{"compound": "cubic AuZn (110)/tetragonal InGaSb2 (100) [zincblende (110)]", "method": "r2SCAN+rVV10", "shortest film–substrate distance [angstrom]": 2.71, "interface dipole Δ [eV]": 0.635}
{"compound": "hexagonal MoSe2 (0001)/α-SeO2 (100)", "method": "r2SCAN+rVV10", "separation work [J/m^2]": 0.165, "shortest film–substrate distance [angstrom]": 2.93, "interface dipole Δ [eV]": 0.147}
{"compound": "Rh (111) bonded to KCl (110)", "method": "r2SCAN+rVV10 with HSE06 band edges", "barrier height Φ_Bn [eV]": 2.78}
{"compound": "cubic C (100)/tetragonal Cu2CdGeSe4 (001)", "method": "r2SCAN+rVV10", "separation work [J/m^2]": 1.20, "shortest film–substrate distance [angstrom]": 1.90}
{"compound": "TiMo7 intermetallic", "space_group": "P4/mmm, tetragonal", "method": "r²SCAN", "minimum coincidence cell area A_min on GaN(0001) for misfit up to 2% [Å²]": 140, "ε_misfit on GaN(0001) (best simple lattice match) [%]": 12.4}
{"compound": "hexagonal Nd2O3 (0001) deposited on cubic Ag2O (100)", "method": "r2SCAN+rVV10 with HSE06 band edges", "remark": "4f levels left out", "E_v(Nd2O3) - E_v(Ag2O) [eV]": -0.231, "E_c(Nd2O3) - E_c(Ag2O) [eV]": 4.01}
{"compound": "CsCl-type NdZn (100)/trigonal Ag2BaS2 (0001), coincidence cell 2", "method": "r2SCAN+rVV10", "remark": "this method failed a lab check: work of separation", "separation work [J/m^2]": 2.10}
{"compound": "a-HfO2–BeMg interface", "method": "r2SCAN with HSE06 band edges", "remark": "a learned potential made the glass; doubtful", "barrier height Φ_Bp [eV]": 4.62}
{"compound": "Pnma NdRhO3(100) on Pnma GdAlO3(001)", "method": "r2SCAN+rVV10", "separation work [J/m^2]": 3.65, "shortest film–substrate distance [angstrom]": 1.94, "interface dipole Δ [eV]": -0.663}
{"compound": "layered LiNbO2 (0001) deposited on tetragonal CuInSe2 (103)", "method": "r2SCAN+rVV10 with HSE06 band edges", "E_v(LiNbO2) - E_v(CuInSe2) [eV]": 0.207, "E_c(LiNbO2) - E_c(CuInSe2) [eV]": 1.82}
{"compound": "Sb (0001) bonded to InTaO4 (010)", "method": "r2SCAN+rVV10", "remark": "this method failed a lab check: a work of adhesion's change between two substrates", "ideal work of separation (W_sep) [J/m^2]": 0.490, "work of adhesion (capped at twice the metal surface energy) [J/m^2]": 0.490, "contact angle (CA) [°]": 51.0}
{"compound": "Cr (110) bonded to Nb2O5 (111)", "method": "r2SCAN+rVV10", "remark": "this method failed a lab check: a work of adhesion's change between two substrates", "ideal work of separation (W_sep) [J/m^2]": 2.05, "work of adhesion (capped at twice the metal surface energy) [J/m^2]": 2.05, "contact angle (CA) [°]": 110}
{"compound": "zinc-blende cadmium(II) sulfide", "method": "r2SCAN+rVV10", "B_0 [GPa]": 63, "lab value": "CdS (wurtzite, P63mc): bulk modulus 62 GPa (298 K)"}
{"compound": "orthorhombic SiS2 (010)/tetragonal AlInP2 (001) [zincblende (100)]", "method": "r2SCAN+rVV10", "separation work [J/m^2]": 0.322, "shortest film–substrate distance [angstrom]": 3.13, "interface dipole Δ [eV]": -0.693}
{"compound": "cubic Si (111) deposited on monoclinic ScAl3N4 (010) [wurtzite (11-20)]", "method": "r2SCAN+rVV10 with HSE06 band edges", "E_v(Si) - E_v(ScAl3N4) [eV]": 2.71, "E_c(Si) - E_c(ScAl3N4) [eV]": -1.22}
{"compound": "MoS2 on PtO2", "method": "r2SCAN+rVV10 with HSE06 band edges", "E_c(MoS2) - E_c(PtO2) [eV]": 0.562}
{"compound": "Pm-3m YMg(100) on I-42d CdGeAs2(100)", "method": "r2SCAN+rVV10 with HSE06 band edges", "remark": "this method failed a lab check: a barrier's change between two metals on one substrate", "barrier height Φ_Bn [eV]": -0.0479, "barrier height Φ_Bp [eV]": 0.502}
{"compound": "TbMnSi2 (terbium manganese silicide)", "space_group": "Cmcm, orthorhombic", "system": "(010) surface plane", "method": "r²SCAN", "E_surf [J/m^2]": 1.4}
{"compound": "junction between β-In0.5Al0.5GaO3 and β-Ga1.5In0.5O3, coherently strained to (001)-oriented β-In0.5Al0.5GaO3", "method": "a dielectric-dependent hybrid + SOC", "remark": "this method failed a lab check: barrier for holes", "E_v(β-In0.5Al0.5GaO3) - E_v(β-Ga1.5In0.5O3) [eV]": 0.132}
{"compound": "SrLaN4 (strontium lanthanum nitride)", "space_group": "P4/mmm, tetragonal", "method": "r²SCAN", "driving force (−ΔE) for reaction with solid copper [eV per Cu atom]": 0.00, "first-stage gravimetric Cu uptake capacity [%]": 0.0}
{"compound": "zircon-type TbPO4 (110)/monoclinic ScAl3N4 (010) [wurtzite (11-20)]", "method": "r2SCAN+rVV10", "separation work [J/m^2]": 0.921, "shortest film–substrate distance [angstrom]": 1.86, "interface dipole Δ [eV]": -0.0373}
{"compound": "cubic PbS (100) deposited on tetragonal CaO2 (001)", "method": "r2SCAN+rVV10 with HSE06 band edges", "E_v(PbS) - E_v(CaO2) [eV]": 2.30, "E_c(PbS) - E_c(CaO2) [eV]": -2.36}
{"compound": "MgHgSn2P4", "space_group": "I-4", "method": "HSE06", "computed smallest valence-to-conduction band separation at the same k-point [eV]": 1.29, "computed band gap with SOC [eV]": 1.26}
{"compound": "fcc Au (110)/hexagonal Nb3S4 (10-10)", "method": "r2SCAN+rVV10", "separation work [J/m^2]": 1.55, "shortest film–substrate distance [angstrom]": 2.49, "contact potential across the interface [eV]": 1.38}
{"compound": "ZrCuGe2 (zirconium copper germanide)", "space_group": "P4/nmm, tetragonal", "system": "(110) surface plane", "method": "r²SCAN", "E_surf [J/m^2]": 1.6}
{"compound": "YSi in contact with InGaP2 (001)", "method": "r²SCAN", "γ_int [J/m^2]": -1.41}
{"compound": "olivine-type Ca2GeO4 (010) deposited on hexagonal ZnO (11-20), coincidence cell 2", "method": "r2SCAN+rVV10 with HSE06 band edges", "E_v(Ca2GeO4) - E_v(ZnO) [eV]": -1.13, "E_c(Ca2GeO4) - E_c(ZnO) [eV]": 1.80}
{"compound": "monoclinic ScAl3N4 (010) [wurtzite (11-20)] deposited on cubic Ge (110)", "method": "r2SCAN+rVV10 with HSE06 band edges", "E_v(ScAl3N4) - E_v(Ge) [eV]": -2.95, "E_c(ScAl3N4) - E_c(Ge) [eV]": 1.42}
{"compound": "cubic HfW2 (110)/face-centered cubic Ag (111)", "method": "r2SCAN+rVV10", "separation work [J/m^2]": 3.06, "shortest film–substrate distance [angstrom]": 2.79, "contact potential across the interface [eV]": -0.283}
{"compound": "CrB-type scandium monosilicide", "method": "r²SCAN", "mass per unit volume [g/cm³]": 3.35, "formation energy with respect to competing phases [meV/atom]": -78, "cohesive energy [eV per atom]": 5.22, "density of states at the Fermi energy [per eV per atom]": 0.49, "lab value": "density 3.363 g/cm³ (X-ray)"}
{"compound": "P21/c Bi2O3(11-1) on F-43m BP(110)", "method": "r2SCAN+rVV10", "separation work [J/m^2]": 0.875, "shortest film–substrate distance [angstrom]": 1.40, "interface dipole Δ [eV]": -1.23}
{"compound": "cubic YSe (100)/trigonal CaCd2P2 (10-11)", "method": "r2SCAN+rVV10", "shortest film–substrate distance [angstrom]": 2.82, "interface dipole Δ [eV]": -0.132}